Computed values

Mg<sub>5</sub>NbRh<sub>6</sub> (space group Cmmm)
functional: r2SCAN
calculated density: 7.72 g cm⁻³
energy relative to the most stable decomposition products: -21 meV/atom
cohesion energy: 4.56 eV atom⁻¹
total DOS at the Fermi energy: 0.39 per eV per atom